First-principles data

At the optB86b-vdW level, Mg<sub>2</sub>N [R-3m] shows a calculated density of 2.25 g/cm³, a formation energy with respect to competing phases of 147 meV per atom and a DOS(E<sub>F</sub>) of 0.28 per eV per atom. According to r2SCAN, ordered In<sub>0.2</sub>Ga<sub>0.8</sub>N [I-4m2] has a calculated density of 6.32 g/cm³, a formation energy with respect to competing phases of 38 meV per atom and an E<sub>coh</sub> of 4.25 eV atom⁻¹. At the r2SCAN level, Zn<sub>2</sub>SnS<sub>4</sub> [I-42m] shows a calculated density of 3.98 g/cm³, a formation energy with respect to competing phases of 42 meV per atom and an E<sub>coh</sub> of 3.30 eV atom⁻¹. According to r²SCAN+rVV10, Zn<sub>7</sub>(CN<sub>2</sub>)<sub>6</sub>(OH)F [Cm] has a calculated density of 3.43 g/cm³, a formation energy with respect to competing phases of 31 meV per atom and an E<sub>coh</sub> of 4.73 eV atom⁻¹. According to r2SCAN, B2O3NH3 [P1] has a calculated density of 2.01 g/cm³, a formation energy with respect to competing phases of 32 meV per atom and an E<sub>coh</sub> of 5.22 eV atom⁻¹. At the r²SCAN+U level, TaVO4 [I41md] shows a calculated density of 7.38 g/cm³ and a formation energy with respect to competing phases of -46 meV per atom. At the vdW-DF3-opt2 level, NbTeS<sub>4</sub> [Cmc2<sub>1</sub>] shows a calculated density of 4.21 g/cm³, a formation energy with respect to competing phases of 89 meV per atom and a DOS(E<sub>F</sub>) of 0.25 per eV per atom. According to r2SCAN, CaW<sub>6</sub>O<sub>12</sub> [R-3] has a calculated density of 9.30 g/cm³, a formation energy with respect to competing phases of 79 meV per atom and an E<sub>coh</sub> of 6.58 eV atom⁻¹.